amorphous InGaZnO4, O atom (neighbours Ga at 1.81 Å (which has 4 O), In at 2.06 Å (5 O), In at 2.14 Å (5 O); 2.72 Å from the defect) at interstitial H (charge -1; as H on metal; nearest metals In at 1.8 Å, In at 2.0 Å, Ga at 3.0 Å, Ga at 3.0 Å and In at 3.1 Å) by r2SCAN meta-GGA (remark: not checked against measurements; a learned potential made the glass; usually not the lowest form at this charge; includes a lasting rearrangement of the glass; without the cell's charged background, about 0.2 eV higher per unit of positive charge; with the core hole its sign may differ) => initial-state O 1s core-level binding energy shift relative to the O average in the defect-free film -0.47 eV, initial-state chemical shift of the O 1s XPS binding energy from the same atom's defect-free value -0.46 eV